Computed values

crystal & space group & case & method & remark & result \\
\hline
fcc Ir Σ3(112)[11̄0] symmetric tilt GB with N solute & - & 1.38 solute atoms per nm² & RPBE & the same calculation in r2SCAN missed its lab check & E_seg at the most stable site (reference: most stable site in bulk Ir, negative = bound) -0.59 eV \\
rutile SnO₂ & P4₂/mnm, No. 136 & oxygen interstitial, net spin 1 μB at charge +1 and 0 μB at charge 0 & HSE06 hybrid DFT & the carrier changes its orbital on the way; such barriers missed their lab check, and real ones can be far lower & electron capture barrier Eb (classical, CCD, initial charge state q = +1) 0.01 eV; Marcus barrier for conduction-band electron capture by the +1 charge state 0.03 eV; activation barrier for capture of a hole at charge 0, Marcus model 0.06 eV \\
Al(111) (clean surface) & - & ordered monolayer of the thiol C11H24S (R-SH → RS* + ½ H2, R = undecyl), 4.15 molecules per nm², 2 per cell & rev-vdW-DF2 & this kind of calculation missed its lab check; such changes were mostly too negative; a thicker slab binds a little more weakly & work function change upon coating -0.82 eV \\
reaction SiH₃N(CH₃)₂* → SiH₂N(CH₃)₂* + H* on Ni/Si-terminated NiSi(111) with 1.9 dmap (1-dimethylamino-2-propoxide) per nm² preadsorbed & - & 1.54 nm² cell, dmap: 1-dimethylamino-2-propoxide & r2SCAN+rVV10//rev-vdW-DF2 & the same calculation in rev-vdW-DF2 missed its lab check on clean surfaces' barriers; the layer has a lower arrangement that the search missed; any barrier to entering the layer is left out & transition-state energy referenced to the vapour-phase reactant -1.11 eV \\
4H-SiC & P63mc & Al on Si's site next to C on Si's site, 4H polytype, charge 0, spin 1/2, on the quasi-cubic site of Si and the quasi-cubic site of Si, about C1 symmetry, nucleus: C with 1 C at 1.59 Å, 2 Si at 1.94 Å and 1 Al at 2.16 Å, with the most spin & r2SCAN on HSE06 geometries & - & N↑ − N↓ in the atom's Voronoi cell 0.321 electrons \\
sublimation 1/2 In2(C7H16NO)2(tBu)4(s) → InC15H34NO(g) (C7H16NO has SMILES CC(C)(C)NCCC[O-]) & - & molecular crystal, space group C2/c, 4 formula units per primitive cell, hypothetical packing copied from the Ga analogue, an ordered model of a disordered crystal & r2SCAN+rVV10//rev-vdW-DF2 & the same calculation in rev-vdW-DF2 missed its lab check on differences between like compounds & sublimation energy at 0 K without ZPE 136.3 kJ mol⁻¹; enthalpy of sublimation at 298 K, estimated as the static sublimation energy minus 2RT 131.3 kJ mol⁻¹ \\
clean monoclinic HfO₂(1̄11) surface & - & surface Hf atom (bonded to 6 O, and to N of the adsorbate; 1.0 Å below the adsorbate-free surface's top heavy atom; one of 2 alike) beside intact adsorbed SiH(NMe2)3, coverage 0.76 per nm² & r2SCAN ΔSCF on r2SCAN+rVV10 geometries & its lab check passed, but had no case like this; its calibration, in a metal, may not carry over; less sure for a transition metal in a compound & Hf 4f7/2 BE (vs. E_vac of the adsorbate-free surface, one-point calibration to experiment) 21.61 eV \\
β-Si3N4(0001) with 6.0 NH2 and 6.0 NH per nm² & - & band of the antisymmetric C-H stretch of CH3 bonded to N (the lower in wavenumber of 2 such; 2 modes per cell) at the reacting site before the step N-Hf(NH2)(NEtMe)2* + NH3 → N-Hf(NH2)2(NEtMe)* + HNEtMe (earlier: Hf(NEtMe)4 binds at N-H and loses NEtMe as HNEtMe, then NH3 replaces the grafted group's NEtMe with NH2, releasing HNEtMe), 1.5 nm² cell & r2SCAN+rVV10 & - & ⟨d⟩ of the stretching bonds 1.103 Å; longitudinal Cartesian force constant between the bonded atoms 26.7 eV/Å² \\
amorphous In-Ga-Zn-O (In:Ga:Zn = 2:1:3) & - & O atom (bonded to 1 Ga and 3 Zn; 3.59 Å from the defect) at an O vacancy holding two H (charge +2; as one H on metal and a hydroxyl; the missing O was bonded to 3 In and 1 Zn; nearest metals In at 2.1 Å, In at 2.1 Å, Zn at 2.5 Å, In at 2.6 Å and Zn at 3.2 Å) & HSE06 on r2SCAN geometries & such values missed their lab check; a learned potential made the glass & ¹⁷O quadrupole coupling constant (C_Q) -3.21 MHz \\
lanthanum-doped ZrO₂, monoclinic P21/c polymorph, 6.25% cation-site substitution, 1.56% of O sites vacant as compensation & - & clamped to the polar phase's (001) plane at -1% biaxial strain, in its own lowest orientation, one quasi-random Zr30La2O63 cell & GGA-PBEsol & not checked against measurements & calculated bandgap (counting any defect levels) 3.52 eV \\
gaseous BMe2(OMe) & - & name: methoxydimethylborane & binary-encounter-Bethe (BEB) theory on G0W0 levels//ωB97X-D3(BJ) & not checked against measurements & total electron ionization cross section at 12 eV 0.143 Å²; total electron ionization cross section at 15 eV 1.16 Å²; total electron ionization cross section at 20 eV 4.06 Å²; total electron ionization cross section at 30 eV 8.43 Å²; total electron ionization cross section at 50 eV 12.1 Å²; total electron ionization cross section at 70 eV 12.9 Å² \\
the aqueous half-reaction [VOF(OH)(H2O)3]⁺ + e⁻ ⇌ [VOF(OH)(H2O)3] & - & - & r2SCAN-D4/SMD//B3LYP-D4 with no outer waters and a literature proton hydration energy & the same calculation in ωB97M-V/SMD missed its lab check; the method's mean absolute error on like measurements is 0.26 V & standard electrode potential relative to the standard hydrogen electrode (SHE) 0.44 V \\
C on Si's site with added H near the interface of nitrided SiO2 on 4H-SiC(11-20) & - & 2.3 Å into the 4H-SiC from interface 1 & r2SCAN meta-GGA & one site in one model; shallow levels aren't counted; the passivant doesn't stay bonded at the defect & stable charge state at the VBM of 4H-SiC 1 e; lowest-formation-energy charge state at the 4H-SiC conduction band minimum -1 e \\
aqueous GeH₂F-SiH₃ + OH⁻ reaction (Ge–Si cleavage, SiGe cluster model) & - & 3 further explicit waters, etchant at 1 mol/L, associative path & LC-ωPBE-D3(BJ)/SMD//B3LYP-D4 & this method missed its lab check; no saddle was found, so a constrained structure stands in for it; in ωB97M-V/SMD it lies below a neighboring minimum, so is no barrier from that side & ΔG of TS1 for Ge-O bond formation at 25 °C with respect to the separate reactants 30.5 kJ mol⁻¹ \\
Si(110) surface with each outermost Si atom capped by one H atom & - & intact adsorbed RuO4, coverage 0.80 per nm² & r2SCAN on r2SCAN+rVV10 geometries & at best metastable, as a reacted form is lower; a bond of the surface opens & adsorption-induced vacuum level shift ΔE_vac (relative to the surface without adsorbate) 0.50 eV \\
Nb in place of one Al atom 2.2 Å below the Al/Rh-terminated RhAl(110) surface & - & - & RPBE on rescaled rev-vdW-DF2 geometries & the same calculation in rev-vdW-DF2 missed its lab check on pure metals & Nb_Al defect formation energy with chemical potentials from solid Nb and solid Al 1.28 eV; ΔE_seg (this site minus the equivalent site at 4.3 Å depth) -0.46 eV \\
amorphous In-Ga-Zn oxide (In:Ga:Zn = 1:4:1) & - & O atom (bonded to 3 Ga; 2.68 Å from the defect) at an O vacancy (charge 0; the missing O was bonded to 2 Ga and 1 Zn; nearest metals Ga at 1.5 Å, Ga at 1.6 Å, Zn at 2.7 Å, Ga at 3.0 Å and Ga at 3.5 Å) & LAK on r2SCAN geometries & such values missed their lab check; a learned potential made the glass & ¹⁷O quadrupole coupling constant (C_Q) 5.07 MHz \\
MoH adsorbed on Mo/Si-terminated tetragonal MoSi2(110) & - & - & RPBE//rev-vdW-DF2 & the same calculation in rev-vdW-DF2 missed its lab check & formation energy relative to Mo(s) and H₂(g) 1.38 eV \\
CH₃CCH₃ on Al/Cu-terminated η2-CuAl(001) (axis setting b < c < a) & - & - & r2SCAN+rVV10//rev-vdW-DF2 & the same calculation in rev-vdW-DF2 missed its lab check & E_f (vs. CH₄(g), H₂(g)) 2.51 eV \\
orthorhombic Hf0.5Zr0.5O2(100) on amorphous SiO2 & - & O vacancy (charge 0; 3.0 Å into the amorphous SiO2 from the interface; nearest its centre are Si at 1.4 Å, Si at 1.4 Å and O at 2.3 Å) in a stack & PBEsol on HSE06 geometries & atoms' shifts narrowly missed their lab check; one small model of the interface; the alloy is an ordered stand-in & defect-induced initial-state Si 2p binding-energy shift averaged over 2 atoms 1.4 Å from the defect center -0.19 eV; defect-induced initial-state O 1s core-level shift for one atom 2.3 Å from the defect center 0.11 eV; defect-induced initial-state O 1s core-level shift for one atom 2.4 Å from the defect center -0.08 eV; defect-induced initial-state O 1s core-level shift for one atom 2.5 Å from the defect center -0.07 eV; defect-induced initial-state O 1s binding-energy shift for one atom 2.6 Å from the defect center (lower-valued of 2 site types at that distance) -0.06 eV; defect-induced chemical shift of the oxygen 1s binding energy (initial state, one atom, higher-valued of 2 environments at 2.6 Å from the defect centre) 0.01 eV \\
O vacancy close to the Si(001)/HfO₂ interface & - & 6.5 Å into the amorphous HfO2 from interface 1, the upper (001) face of Si against HfO2 & r2SCAN meta-GGA & one site in one model; a lower structure may be missing; the same calculation in HSE06 missed its lab check & thermodynamic charge-state transition energy (+2/+1) from the top of the silicon valence band 0.60 eV \\
bare, distorted (100) surface of cubic TaN & - & C atom (bonded to H, O and 2 C) of intact adsorbed AlMe2(OiPr), coverage 0.65 per nm² & RPBE ΔSCF on r2SCAN+rVV10 geometries & not checked against measurements; the thin slab distorts; the surface is metastable, as it has a lower form; the slab is probably too thin, so it may be 0.4 eV off; the hole is probably overscreened in this small cell & core-level C 1s binding-energy shift (relative to C bonded to H, O and 2 C in gaseous AlMe2(OiPr), after adding the adsorbate-free surface's work function) -1.28 eV \\
the (101) surface of monoclinic (P21/c) Hf0.5Zr0.5O2 & - & with water at a chemical potential of -1.5 eV from a free molecule's energy at 0 K, lowest termination found & r2SCAN+rVV10 & not checked against measurements & adsorbed water coverage 4.9 H2O per nm² \\
I* on Si-terminated NbSi₂(101̄2) with Cl preadsorbed at a coverage of 9.1 nm⁻² & - & 1.53 nm² cell & rev-vdW-DF2 & this method missed its lab check on clean surfaces; the surface itself rearranges; the layer rearranges into a higher form than its reference, and a lower one may exist; the layer has a lower arrangement that the search missed; the search may have missed a lower arrangement of the layer; may include a further rebuilding of the surface & E_ads (negative if bound) -1.74 eV; change in E_ads with respect to the pristine surface (positive = less strongly bound) 1.07 eV \\
VN & P6̄m2, No. 187 & bismuth at the nitrogen position, rich limits set by the pure elements or spontaneous vacancies, ignoring other compounds & optB86b-vdW on r2SCAN geometries & not checked against measurements & Bi impurity formation energy in the V-rich limit, referenced to bulk Bi 11.23 eV; Bi impurity formation energy in the N-rich limit, referenced to bulk Bi 13.96 eV \\
P-4m2 InAlP₂ with 3.4×10²⁰ Cd atoms/cm³ occupying 3.12% of the In positions & - & ordered alloy, periodic array of neutral dopants, at the undoped r2SCAN lattice, no spin-orbit coupling & TASK on r2SCAN geometries & the same calculation in HSE06 missed its lab check; the mass is rough, as the band is strongly mixed & optical effective mass of holes m*_opt 0.617 m0; ħω_p 0.872 eV \\
sapphire (Al₂O₃) & - & selenium at the oxygen position, charge +4, Se relaxed off the site, like an interstitial beside a vacancy, no free-carrier scattering, 1e20 defects/cm³ & PBEsol (partly with r2SCAN force constants) + T-matrix and Boltzmann transport & the same calculation in r2SCAN missed its lab check on dopants that give free carriers; the defect's scattering is probably a little low & 300 K lattice thermal conductivity k⊥c 21.3 W/m·K; phonon thermal conductivity parallel to the c-axis at T = 300 K 21.7 W/m·K \\
hafnon (HfSiO₄) & - & nitrogen at the oxygen position next to titanium at the hafnium position, in its lowest form at each charge & DD-r2SCAN & not checked against measurements & minimum principal component of the elastic dipole tensor, charge state +1, Fermi level at the valence band maximum (positive for expansion) -10.8 eV; median eigenvalue of Pij for q = +1 and EF = Ev (positive = lattice expansion) -4.4 eV; highest principal component of the elastic dipole tensor, P_max (charge state +1, Fermi level at the valence band maximum, positive for expansion of the host) 0.5 eV \\
scission of the Si–O bond of Si(CF₃)(OH)₂-OSiH₃, a cluster model of a low-κ film or a silane monolayer, by HF together with H₃O⁺ in water & - & 3 further explicit waters, etchant at 1 mol/L, its parts already together, associative path & ωB97M-V/SMD//B3LYP-D4 & this method missed its lab check; in ωB97M-V/SMD it lies below a neighboring minimum, so is no barrier from that side & free energy of the hydrogen-transfer transition state TS2 with respect to the isolated reactants at 25 °C 22.7 kJ mol⁻¹ \\
the reaction HI* → H* + I* on Al-terminated D023-ZrAl3(110) & - & - & optB88-vdW//rev-vdW-DF2 & the same calculation in rev-vdW-DF2 missed its lab check & intrinsic activation energy of the surface step, from the adsorbed reactant 0.00 eV; transition-state energy referenced to the vapour-phase reactant -0.40 eV \\
Al(CH₃)₂Cl* → Al(CH₃)Cl* + CH₃* step on Al-terminated Al₃Ta(110) already holding 8.6 CH₃O* per nm² & - & 1.4 nm² cell & harmonic transition-state theory on optB88-vdW//rev-vdW-DF2 & the same calculation in rev-vdW-DF2 missed its lab check on clean surfaces' barriers; the layer has a lower arrangement that the search missed; the surface itself rearranges; the layer rearranges into a higher form than its reference, and a lower one may exist; may be too fast, as any rise to the separated fragments isn't counted & log10 of the reactive sticking probability at 300 °C, assuming no blocking by the layer -14.9 \\
C-type Y₂O₃ & - & titanium at the yttrium position, charge +2, spin 1/2, on the Y site with 6 O at a mean 2.28 Å, about C1 symmetry, nucleus: Ti with 5 O at 1.85 to 2.13 Å, part of the defect, 2.93 Å from the atom with the most spin & HSE06 hybrid DFT & transition-metal guests' couplings missed their lab check & isotropic HFCC of titanium-47 1.50 MHz; dipolar hyperfine constant T for ⁴⁷Ti (A∥ = a_iso + 2T) 0.19 MHz \\